Computed values

* amorphous Al2O3 with 7.2 OH groups/nm², N atom (bonded to 2 C and Hf; one of 3 alike) of intact adsorbed Hf(NEtMe)4, coverage 0.45 per nm²: PBEsol ΔSCF on r2SCAN+rVV10 geometries (remark: not checked against measurements; one small patch, and a learned potential made the glass; the surface is metastable, as it has a lower form; at best metastable, as a reacted form is lower) binding-energy offset of the N 1s photoemission line from that of N bonded to one Hf and 2 C in Hf(NMeEt)4 gas 0.14 eV
* beta-silicon nitride (P6_3/m), hafnium–carbon defect pair (Hf_Si–C_Si), charge 0, atom: N with 1 C at 1.35 Å, 1 Si at 1.72 Å and 1 Hf at 2.04 Å, 1.3 Å from the defect: PBEsol ΔSCF on r2SCAN geometries (remark: such values missed their lab check) nitrogen 1s core-electron binding energy minus its value at the same site in the defect-free lattice 0.21 eV, ΔE_B(N 1s) relative to the perfect-crystal N site average -0.08 eV
* amorphous SiO2 with 4.1 OH groups/nm², N atom (in C16H41HfN4; bonded to 2 C and Hf; N-C 1.45 to 1.46 Å, N-Hf 2.08 Å; one of 2 alike) of reacted Hf(NEt2)4 (turned into C16H41HfN4 (with H from the slab, on O)), coverage 0.34 per nm²: r2SCAN ΔSCF on r2SCAN+rVV10 geometries (remark: not checked against measurements; one small patch, and a learned potential made the glass; the surface is metastable, as it has a lower form; other products may be lower) N 1s binding energy shift with respect to N bonded to 2 C and Hf in gas-phase tetrakis(diethylamido)hafnium -0.15 eV, initial-state part of the N 1s shift (relative to N bonded to 2 C and Hf in gaseous Hf(NEt2)4) 0.26 eV
* Si3N4 on the polar faces of GaN, N atom (bonded to 3 Si at 1.72 to 1.79 Å; 4.8 Å from the defect's centre; 5.3 Å into the amorphous Si3N4 from the interface at the N face (000-1) of GaN) at an N vacancy (charge +1; 5.1 Å into the amorphous Si3N4 from the interface at the Ga face (0001) of GaN) in a stack: HSE06 ΔSCF (remark: atoms' shifts narrowly missed their lab check; one small model of the interface; includes a wider rearrangement of the stack; atoms move off their sites; a lower structure may be missing; includes this model's interface dipole) N 1s XPS peak shift towards higher binding energy from the mean peak position inside defect-free GaN 0.22 eV
* Si2N2O (Cmc21), Al on Si's site next to F on O's site, charge 0, atom: N with 2 Si at 1.69 Å and 1 Al at 1.79 Å, 1.8 Å from the defect: PBEsol ΔSCF on r2SCAN geometries (remark: such values missed their lab check) N 1s core-level shift (CLS) referenced to the ideal bulk crystal -0.70 eV
* bare monoclinic-phase HfO2 (-111) substrate, N atom (bonded to 2 C and Hf, and to Hf of the surface; N-C 1.47 Å, N-Hf 2.28 Å, N-surface Hf 2.29 Å) of intact adsorbed HfCp(NMe2)3, coverage 0.76 per nm²: r2SCAN ΔSCF on r2SCAN+rVV10 geometries (remark: not checked against measurements) N 1s CLS referenced to N bonded to 2 C and Hf in free CpHf(NMe2)3, average of 3 like atoms 0.05 eV, initial state contribution to the N 1s XPS shift relative to N bonded to 2 C and Hf in HfCp(NMe2)3 vapour, mean of 3 such atoms 1.09 eV, final-state (screening) part of the N 1s shift relative to N bonded to 2 C and Hf in gaseous HfCp(NMe2)3, a mean over 3 such atoms -1.04 eV
* Ru(0001), with a quarter layer of O in hcp hollows (2×2), N atom (bonded to H, and to 3 Ru of the surface) of intact adsorbed NH, coverage 0.99 per nm²: PBEsol ΔSCF on r2SCAN+rVV10 geometries (remark: not checked against measurements) XPS chemical shift of N 1s vs. N bonded to 3 H in NH3(g) (adsorbate-free surface work function added) -2.51 eV
* clean cubic TaN(100) in a distorted geometry, N atom (in C12H30N4W; bonded to C and W, and to Ta of the surface; one of 2 alike) of reacted W(NtBu)2(NMe2)2 (split into C10H24N3W (on N and Ta) and C2H6N (on Ta)), coverage 0.65 per nm²: PBEsol ΔSCF on r2SCAN+rVV10 geometries (remark: not checked against measurements; the thin slab distorts; the surface is metastable, as it has a lower form; the slab is probably too thin, so it may be 0.4 eV off; other products may be lower) core-level N 1s binding-energy shift (relative to N bonded to C and W in gaseous W(NtBu)2(NMe2)2, after adding the adsorbate-free surface's work function) -0.95 eV
* wurtzite aluminum nitride, lithium–germanium defect pair (Li_Al–Ge_Al), charge -1, atom: N with 1 Ge at 1.82 Å, 2 Al at 1.85 Å and 1 Li at 2.06 Å, 1.8 Å from the defect: r2SCAN ΔSCF (remark: such values missed their lab check) N 1s core-level shift (CLS) referenced to the ideal bulk crystal -0.70 eV, initial-state contribution to the N 1s core-level shift relative to the perfect crystal -0.56 eV, ΔE_B(N 1s) due to final-state effects (vs. the pristine host) -0.14 eV
* RuAl(110) (clean surface), N atom (in C11H22HfN3; bonded to 2 C and Hf; one of 2 alike) of reacted HfCp(NMe2)3 (split into C11H22HfN3 (on Al and Ru) and H (on Ru)), coverage 1.00 per nm²: RPBE ΔSCF on r2SCAN+rVV10 geometries (remark: not checked against measurements; other products may be lower; the hole is probably overscreened in this small cell) core-level N 1s binding-energy shift (relative to N bonded to 2 C and Hf in gaseous HfCp(NMe2)3, a mean over 3 such atoms, after adding the adsorbate-free surface's work function) -0.39 eV
* adsorbate-free Ta(110), N atom (in N2; bonded to N, and to 3 Ta of the surface; one of 2 alike) of reacted N2O (split into N2 (on Ta) and O (on Ta)), coverage 0.81 per nm²: RPBE ΔSCF on r2SCAN+rVV10 geometries (remark: not checked against measurements; other products may be lower) N 1s XPS BE shift (ref. N bonded to N in N2O gas, adsorbate-free surface WF added) -5.50 eV
* adsorbate-free Ir(111), N atom (in C2CoNO3; bonded to O and Co, and to Ir of the surface) of reacted Co(CO)3(NO) (split into C2CoNO3 (on Ir) and CO (on Ir)), coverage 0.98 per nm²: PBEsol ΔSCF on r2SCAN+rVV10 geometries (remark: not checked against measurements; other products may be lower) N 1s BE shift (adsorbate-free surface WF added, ref. N bound to O and Co in Co(CO)3(NO) gas) -2.52 eV
* Al0.25Ga0.75N coherently grown on (0001)-oriented GaN, N atom (bonded to 3 Ga at 1.87 to 2.02 Å and 1 Al at 1.91 Å; 3.2 Å from the defect's centre; 1.0 Å into the Al0.25Ga0.75N from the interface at the Ga face (0001) of GaN) at an N vacancy (charge +3; 1.0 Å into the Al0.25Ga0.75N from the interface at the Ga face (0001) of GaN) in a stack: HSE06 ΔSCF (remark: atoms' shifts narrowly missed their lab check; one small model of the interface; the alloy is an ordered stand-in; includes this model's interface dipole) N 1s XPS peak shift towards higher binding energy from the mean peak position inside defect-free GaN 1.33 eV
* h-boron nitride, hydrogen–carbon defect pair (H_i–C_N), at the measured lattice, charge 0, atom: N with 3 B at 1.44 to 1.45 Å, 2.5 Å from the defect: r2SCAN ΔSCF (remark: such values missed their lab check) N 1s core-level shift (CLS) referenced to the ideal bulk crystal -0.11 eV, initial-state contribution to the N 1s core-level shift relative to the perfect crystal -0.11 eV, ΔE_B(N 1s) due to final-state effects (vs. the pristine host) 0.00 eV
* adsorbate-free Si(111) (2×2) surface with adatoms and rest atoms, N atom (bonded to 2 C and Si, and to Si of the surface) of intact adsorbed SiMe3(NMe2), coverage 0.65 per nm²: PBEsol ΔSCF on r2SCAN+rVV10 geometries (remark: not checked against measurements; the real surface's full reconstruction is left out) N 1s core-level shift relative to N bonded to 2 C and one Si in gas-phase SiMe3(NMe2) 1.60 eV
* hydroxylated anatase TiO2(001), with 4.7 terminal OH per nm², N atom (in C5H9N2, which has no bond to the surface; bonded to 3 C; one of 2 alike) of reacted 1,3-dimethylimidazol-2-ylidene (turned into C5H9N2 (with H from the slab, with no bond to the surface)), coverage 0.78 per nm²: PBEsol ΔSCF on r2SCAN+rVV10 geometries (remark: not checked against measurements; the real surface's full reconstruction is left out; other products may be lower) ΔE_B(N 1s) relative to N bonded to 3 C in gas-phase IMe 1.90 eV